[PBE+D3(BJ)] fluorite-type Al2Cu [No. 225]: wavenumber of the lowest-lying optical phonon at the Brillouin zone centre (negative if imaginary) = 273.8 1/cm
[PET-MAD-S 1.6+D3(BJ) (machine-learned potential)] YSc2AlN4 [No. 10]: wavenumber of the lowest-lying optical phonon at the Brillouin zone centre (negative if imaginary) = -136.4 1/cm
[MACE-MPA-0 (machine-learned potential)] Fe3RuPtNi [No. 156] (remark: not the ground state): wavenumber of the lowest-lying optical phonon at the Brillouin zone centre (negative if imaginary) = 58.42 1/cm
[GGA-PBE] TlSe-type thallium monosulfide, in the TlSe lattice: wavenumber of the lowest-lying optical phonon at the Brillouin zone centre (negative if imaginary) = -28.62 1/cm
[PET-MAD-S 1.6 (machine-learned potential)] Hf3WSi2 [No. 5]: wavenumber of the lowest-lying optical phonon at the Brillouin zone centre (negative if imaginary) = 84.35 1/cm
[LDA] 3R-molybdenum disulfide [No. 160], [0001]–[11-20] shear strain: +1.5%: wavenumber of the lowest-lying optical phonon at the Brillouin zone centre (negative if imaginary) = 291.5 1/cm
[GGA-PBE] niobium arsenide [No. 109]: wavenumber of the lowest-lying optical phonon at the Brillouin zone centre (negative if imaginary) = 144.1 1/cm
[r²SCAN] wurtzite cadmium telluride [No. 186]: wavenumber of the lowest-lying optical phonon at the Brillouin zone centre (negative if imaginary) = 28.29 1/cm
[MACE-MPA-0 (machine-learned potential)] Au2InAl3 [No. 42]: wavenumber of the lowest-lying optical phonon at the Brillouin zone centre (negative if imaginary) = 19.83 1/cm
[PET-OMat-S (machine-learned potential)] Nb3TaO8 [No. 65]: wavenumber of the lowest-lying optical phonon at the Brillouin zone centre (negative if imaginary) = 33.15 1/cm
[PET-OMAD-S+D3(BJ) (machine-learned potential)] wurtzite MgTe [P63mc]: wavenumber of the lowest-lying optical phonon at the Brillouin zone centre (negative if imaginary) = 26.26 1/cm
[GGA-PBEsol] C15 TaV2 [No. 227], ε_[001] = -1%, uniaxial: wavenumber of the lowest-lying optical phonon at the Brillouin zone centre (negative if imaginary) = 155.2 1/cm
[PET-OMat-S (machine-learned potential)] HfRuCrN3 [No. 107]: wavenumber of the lowest-lying optical phonon at the Brillouin zone centre (negative if imaginary) = -190.9 1/cm
[GGA-PBE] NbW2 [I4/mmm], -0.8% biaxial strain in the (001) plane: wavenumber of the lowest-lying optical phonon at the Brillouin zone centre (negative if imaginary) = 157.0 1/cm
[vdW-DF-cx] layered LiCoO2 [R-3m], +1.5% uniaxial strain along [0001]: wavenumber of the lowest-lying optical phonon at the Brillouin zone centre (negative if imaginary) = 278.3 1/cm
[CHGNet 0.3.0 (machine-learned potential)] MgCrO3 [No. 221]: wavenumber of the lowest-lying optical phonon at the Brillouin zone centre (negative if imaginary) = -245.5 1/cm